Compound & System & Theory & Remark & Combined adsorption energy E_ads of both molecules in the pre-reaction complex (negative if favourable) [eV] & ΔE_rxn with reactants and products at infinite separation [eV] & Reaction energy from separated reactants to separated products at the most favorable site found [eV] & Reaction energy ΔE_r (free reactants to adsorbed products, desorption excluded) [eV] \\
\hline
GaN(10-10) surface with one terminal Ga-F bond per top-layer Ga and one terminal N-H bond per top-layer N & etch step *GaF + *NH + HF(g) + HF(g) → *GaF-F + *NH-H + HF(g) (HF splitting its H-F bond over GaF and NH, with a second HF as the proton's relay), 0.99 nm² surface cell & RPBE//r²SCAN+rVV10 & not checked against measurements & -0.35 & 1.83 & 1.41 & 1.74 \\